Computed values

## C on Si's site near the interface of nitrided SiO2 on the polar faces of 4H-SiC, 3.9 Å into the 4H-SiC from interface 2, the C face, (000-1), of 4H-SiC against nitrided SiO2, at a site bonded to 4 C
HSE06 results
remark: one site in one model
net spin moment (charge state -2): 0.00 μB
length of the C atom's shortest bond, to C (charge state -2): 1.604 Å
intrinsic atomic orbital (IAO) charge of the C atom (charge state -2): -0.23 e

## graphene (free-standing) with a divacancy whose 4 rim atoms are N instead of C, plus one Se atom, where it lands
RPBE-D3(0) on r²SCAN+rVV10 geometries results
remark: the spin state depends on the k-mesh
net spin moment: 0.79 μB

## O vacancy near the interface of SiO<sub>2</sub> on Si<sub>0.75</sub>Ge<sub>0.25</sub>(110) at the in-plane lattice constant of Si, 3.5 Å into the amorphous SiO2 from interface 1, at a site bonded to 2 Si
HSE06 results
remark: one site in one model
net spin moment (charge state 0): 0.00 μB
shortest distance across the vacancy, Si-Si (charge state 0): 2.43 Å

## an O vacancy with added NH near the interface of amorphous SiO2 on amorphous InGaZnO4, 0.7 Å into the amorphous InGaZnO4 from interface 2
HSE06 results
remark: one site in one model
net spin moment (charge state +2): 0.00 μB

## V_O defect in the interface region of HfO<sub>2</sub> on Ge(001), 0.2 Å into the amorphous HfO2 from interface 2, the lower (001) face of Ge against HfO2, at a site bonded to 2 Ge + 1 Hf
HSE06 results
remark: one site in one model
net spin moment (charge state -2): 0.00 μB
shortest distance across the vacancy, Ge-Hf (charge state -2): 3.68 Å

## near-interface In vacancy at Al<sub>2</sub>O<sub>3</sub> on In-terminated InP(001), 1.2 Å into the InP from interface 1, the upper cation-terminated (001) face of InP against Al2O3, at a site bonded to 2 O + 2 P
HSE06 results
remark: one site in one model
net spin moment (charge state -1): 0.00 μB
shortest distance across the vacancy, O-P (charge state -1): 1.60 Å

## one P atom on a suspended h-BN monolayer with a V_B whose 3 rim atoms are O-substituted, where it lands
RPBE-D3(0) on r²SCAN+rVV10 geometries results
net spin moment: 3 μB

## hydrogen at an interstitial site near the junction of monoclinic-phase ZrO<sub>2</sub>(001) and amorphous SiO<sub>2</sub>, 0.7 Å into the amorphous SiO2 from interface 1, bonded to 1 O at charge +1, bonded to 1 Si at charge -1
HSE06 results
remark: one site in one model
net spin moment (charge state 0): 1 μB
intrinsic atomic orbital (IAO) charge of the H atom (charge state 0): 0.03 e
largest Hirshfeld spin of one atom, on H (charge state 0): 0.66 μB